Simulation summary

Task: estimate the GGA-PBE result for Mg₂TiSiO₆ (R3, rhombohedral) (+1.6% biaxial strain in the (10-10) plane).
Answer: electron effective mass 2.07 m_e

Q: What does PW91 give for BeCd₃S₂Se₂ (P3m1, trigonal) (+0.5% biaxial strain in the (11-20) plane)?
A: The electron effective mass is 0.13 m_e.